With PBEsol+DMFT, we obtain for a (001)-oriented NiTi2As surface in P21/m, no. 11 (13.1 Å film) a largest long-lived d-shell local moment in the paramagnetic state of 0.347 Bohr magnetons, a largest unscreened (instantaneous) d-shell local moment of 1.679 Bohr magnetons and a quasiparticle mass renormalisation of 1.289. With PBEsol+DMFT, we obtain for a (110)-oriented CoCrTi2 surface in P4/mmm, no. 123 (6.3 Å film) a largest long-lived d-shell local moment in the paramagnetic state of 3.000 Bohr magnetons and a largest unscreened (instantaneous) d-shell local moment of 3.374 Bohr magnetons. With PBEsol+DMFT, we obtain for neutral aluminum on the ruthenium site (14-fold site) in Al4PtRu3 in R-3m, no. 166 (32-atom cell) a largest long-lived d-shell local moment in the paramagnetic state of 0.049 Bohr magnetons and a largest unscreened (instantaneous) d-shell local moment of 1.364 Bohr magnetons. Calculations on a (101)-oriented Rh2BaGe2 surface in I4/mmm, no. 139 (3.9 Å film) with PBEsol+DMFT yield a largest long-lived d-shell local moment in the paramagnetic state of 0.042 Bohr magnetons, a largest unscreened (instantaneous) d-shell local moment of 1.119 Bohr magnetons and a quasiparticle mass renormalisation of 1.048. Calculations on a tin substitutional on iron in L12 Fe3Ge (16.7% Sn) with PBEsol+DMFT yield a largest long-lived d-shell local moment in the paramagnetic state of 2.356 Bohr magnetons and a largest unscreened (instantaneous) d-shell local moment of 2.600 Bohr magnetons. Calculations on Co2TiSe3 in P21/m, no. 11 with PBEsol+DMFT yield a largest long-lived d-shell local moment in the paramagnetic state of 1.155 Bohr magnetons and a largest unscreened (instantaneous) d-shell local moment of 1.714 Bohr magnetons. Calculations on a neutral Se vacancy (site 1 of 3) in W3VS5Se3 in P3m1 (36-atom cell) with PBEsol+DMFT yield a largest long-lived d-shell local moment in the paramagnetic state of 0.540 Bohr magnetons and a largest unscreened (instantaneous) d-shell local moment of 1.886 Bohr magnetons. With PBEsol+DMFT, we obtain for Ru2Ca2O7 in I41/amd, no. 141 a largest long-lived d-shell local moment in the paramagnetic state of 1.665 Bohr magnetons and a largest unscreened (instantaneous) d-shell local moment of 2.229 Bohr magnetons. Calculations on PtCo2RuSi2 in P4mm, no. 99 with PBEsol+DMFT yield a largest long-lived d-shell local moment in the paramagnetic state of 0.388 Bohr magnetons, a largest unscreened (instantaneous) d-shell local moment of 1.458 Bohr magnetons and a quasiparticle mass renormalisation of 1.395. With PBEsol+DMFT, we obtain for the (110) surface of MoMnFeAl in F-43m (8.2 Å film) a largest long-lived d-shell local moment in the paramagnetic state of 2.571 Bohr magnetons and a largest unscreened (instantaneous) d-shell local moment of 3.014 Bohr magnetons. With PBEsol+DMFT, we obtain for a zinc substitutional on indium in CrInBaF6 in P3m1, no. 156 (1 in 6) a largest long-lived d-shell local moment in the paramagnetic state of 2.932 Bohr magnetons and a largest unscreened (instantaneous) d-shell local moment of 3.012 Bohr magnetons. Calculations on a platinum substitutional on nickel (next to 12 Ni) in ZnNi7 in Fm-3m, no. 225 (1 in 28) with PBEsol+DMFT yield a largest long-lived d-shell local moment in the paramagnetic state of 0.264 Bohr magnetons and a largest unscreened (instantaneous) d-shell local moment of 1.043 Bohr magnetons. With PBEsol+DMFT, we obtain for a (11-20)-oriented ZnNiBe6 surface in R-3m, no. 166 (3.7 Å film) a largest long-lived d-shell local moment in the paramagnetic state of 0.046 Bohr magnetons, a largest unscreened (instantaneous) d-shell local moment of 0.866 Bohr magnetons and a quasiparticle mass renormalisation of 1.065. With PBEsol+DMFT, we obtain for Sn2FeY6 in P-62m, no. 189 a largest long-lived d-shell local moment in the paramagnetic state of 0.329 Bohr magnetons, a largest unscreened (instantaneous) d-shell local moment of 1.929 Bohr magnetons and a quasiparticle mass renormalisation of 1.075. Calculations on an atomically thin sheet of Ni2PTe2 in P63/mmc, no. 194 (1 layer) with PBEsol+DMFT yield a largest long-lived d-shell local moment in the paramagnetic state of 0.054 Bohr magnetons, a largest unscreened (instantaneous) d-shell local moment of 1.014 Bohr magnetons and a quasiparticle mass renormalisation of 1.128. Calculations on the (11-20) surface of FeIr2 in P-3m1 (4.0 Å film) with PBEsol+DMFT yield a largest long-lived d-shell local moment in the paramagnetic state of 2.467 Bohr magnetons and a largest unscreened (instantaneous) d-shell local moment of 2.769 Bohr magnetons. With PBEsol+DMFT, we obtain for Ta2WVS8 in Pmm2 a largest long-lived d-shell local moment in the paramagnetic state of 0.859 Bohr magnetons, a largest unscreened (instantaneous) d-shell local moment of 1.940 Bohr magnetons and a quasiparticle mass renormalisation of 1.554. With PBEsol+DMFT, we obtain for Fe5Ge in P-3m1, no. 164 a largest long-lived d-shell local moment in the paramagnetic state of 2.264 Bohr magnetons and a largest unscreened (instantaneous) d-shell local moment of 2.567 Bohr magnetons. Calculations on a chlorine substitutional on fluorine in TiMnF6 in Fm-3m, no. 225 (1 in 24) with PBEsol+DMFT yield a largest long-lived d-shell local moment in the paramagnetic state of 4.912 Bohr magnetons and a largest unscreened (instantaneous) d-shell local moment of 4.921 Bohr magnetons. Calculations on a neutral Ca-on-Fe antisite in CaFeO2Cl in C2/m (30-atom cell) with PBEsol+DMFT (remark: not the ground state) yield a largest long-lived d-shell local moment in the paramagnetic state of 4.676 Bohr magnetons and a largest unscreened (instantaneous) d-shell local moment of 4.706 Bohr magnetons. With PBEsol+DMFT, we obtain for a neutral sulfur vacancy in AlNiS2 in I-42d, no. 122 (32-atom cell) a largest long-lived d-shell local moment in the paramagnetic state of 0.948 Bohr magnetons and a largest unscreened (instantaneous) d-shell local moment of 1.080 Bohr magnetons. Calculations on a (10-10)-oriented MoSc6As2 surface in P-62m, no. 189 (6.3 Å film) with PBEsol+DMFT yield a largest long-lived d-shell local moment in the paramagnetic state of 0.068 Bohr magnetons, a largest unscreened (instantaneous) d-shell local moment of 1.766 Bohr magnetons and a quasiparticle mass renormalisation of 1.008. With PBEsol+DMFT, we obtain for a (100)-oriented NiRb3O2 surface in P42/mnm, no. 136 (6.2 Å film) a largest long-lived d-shell local moment in the paramagnetic state of 1.042 Bohr magnetons and a largest unscreened (instantaneous) d-shell local moment of 1.204 Bohr magnetons. With PBEsol+DMFT, we obtain for a neutral phosphorus vacancy (next to 4 Sc, 4 Ti and 1 Zr) in Ti2ZrScP2 in I4mm, no. 107 (30-atom cell) a largest long-lived d-shell local moment in the paramagnetic state of 0.249 Bohr magnetons and a largest unscreened (instantaneous) d-shell local moment of 1.663 Bohr magnetons. Calculations on a (110)-oriented AlCoIrMg surface in F-43m, no. 216 (12.6 Å film) with PBEsol+DMFT yield a largest long-lived d-shell local moment in the paramagnetic state of 1.050 Bohr magnetons, a largest unscreened (instantaneous) d-shell local moment of 1.544 Bohr magnetons and a quasiparticle mass renormalisation of 2.672. Calculations on InPt6Nb in P4/mmm, no. 123 with PBEsol+DMFT yield a largest long-lived d-shell local moment in the paramagnetic state of 0.030 Bohr magnetons and a largest unscreened (instantaneous) d-shell local moment of 1.688 Bohr magnetons. With PBEsol+DMFT, we obtain for Al4NiPt2Ir in Fmm2, no. 42 a largest long-lived d-shell local moment in the paramagnetic state of 0.073 Bohr magnetons, a largest unscreened (instantaneous) d-shell local moment of 0.930 Bohr magnetons and a quasiparticle mass renormalisation of 1.075. Calculations on Co4Fe3 in I4/mmm, no. 139 with PBEsol+DMFT yield a largest long-lived d-shell local moment in the paramagnetic state of 2.279 Bohr magnetons and a largest unscreened (instantaneous) d-shell local moment of 2.593 Bohr magnetons. Calculations on Rb2CrH5 in P4/mmm with PBEsol+DMFT (remark: not the ground state) yield a largest long-lived d-shell local moment in the paramagnetic state of 3.351 Bohr magnetons and a largest unscreened (instantaneous) d-shell local moment of 3.522 Bohr magnetons. Calculations on Ga2NiIr2Zr3Mg in Amm2, no. 38 with PBEsol+DMFT yield a largest long-lived d-shell local moment in the paramagnetic state of 0.035 Bohr magnetons, a largest unscreened (instantaneous) d-shell local moment of 0.964 Bohr magnetons and a quasiparticle mass renormalisation of 1.028. Calculations on a (100)-oriented orthorhombic NiYO3 perovskite surface (11.0 Å film) with PBEsol+DMFT yield a largest long-lived d-shell local moment in the paramagnetic state of 0.882 Bohr magnetons and a largest unscreened (instantaneous) d-shell local moment of 1.387 Bohr magnetons. Calculations on ZrPdSi in P-62m with PBEsol+DMFT yield a largest long-lived d-shell local moment in the paramagnetic state of 0.000 Bohr magnetons, a largest unscreened (instantaneous) d-shell local moment of 0.792 Bohr magnetons and a quasiparticle mass renormalisation of 1.009.